## HfZr2Ag (#123)
r2SCAN meta-GGA results
volume per atom: 21.4 Å^3/atom